1. (110) TiPtAu surface (space group P4/nmm), thickness t = 9.5 Å: AM05 (remark: doubtful: it includes the strain energy of another functional's geometry) surface energy 1.76 J/m2
2. (100) Mg5Zr4 surface (space group I4/mmm), thickness t = 9.8 Å: hybrid DFT (HSE06) (remark: doubtful: it includes the strain energy of another functional's geometry) surface energy 1.11 J/m2
3. (100) Na2TlPS4 surface (space group I-42m), thickness t = 14.1 Å: r2SCAN+rVV10 surface energy 0.39 J/m2
4. (010) BaS2 surface (space group C2/c), thickness t = 7.0 Å: DFT-PBEsol surface energy 0.67 J/m2
5. (10-10) YAuIn surface (space group P-62m), thickness t = 19.8 Å: DFT-PBEsol surface energy 1.43 J/m2
6. (110) Ni5Ga4Al surface (space group P4/mmm), thickness t = 6.1 Å: HSEsol (remark: doubtful: it includes the strain energy of another functional's geometry) surface energy 1.59 J/m2
7. (100) Cu2ZnAl2 surface (space group Pmmn), thickness t = 6.1 Å: HISS (remark: doubtful: it includes the strain energy of another functional's geometry) surface energy 1.33 J/m2
8. (100) In2PSb surface (space group C2), thickness t = 17.5 Å: r2SCAN+D3(BJ)-ATM+SOC (remark: doubtful: it includes the strain energy of another functional's geometry) surface energy 0.66 J/m2